Computed values

Task: estimate the PBEsol on HSE06 geometries result for a Fe-on-Al substitution (Fe$_\text{Al}$) in AlN (charge -1, spin 2, about Cs symmetry, nucleus: Al with 4 N at 1.84 to 1.91 Å, 3.11 Å from the atom with the most spin, mean of 2 alike) (remark: not a gapped ground state in this method).
Answer: quadrupole coupling eQVzz/h of ²⁷Al -4.23 MHz and net spin on the atom (in its Voronoi cell) 0.013 electrons

Q: What does r²SCAN on HSE06 geometries give for the Zr–Zr complex (Zr$_\text{Al}$–Zr$_\text{Al}$) in alpha-Al$_{2}$O$_{3}$ (R-3c) (charge -1, spin 1/2, about Ci symmetry, nucleus: Al with 6 O at 1.82 to 1.99 Å, 3.24 Å from the atom with the most spin, mean of 2 alike)?
A: The quadrupole coupling eQVzz/h of ²⁷Al is -4.10 MHz and the net spin on the atom (in its Voronoi cell) is 0.005 electrons.